Calculated properties

Formula  Case  Theory  Remark  Segregation energy from a substitutional site in bulk RuAl (negative if bound) (most stable site) [eV]
S substituting for Ru at the Σ5 (310)[001] symmetric tilt grain boundary in CsCl-type RuAl  one solute atom per 0.84 nm²  PBEsol  not checked against measurements  -2.45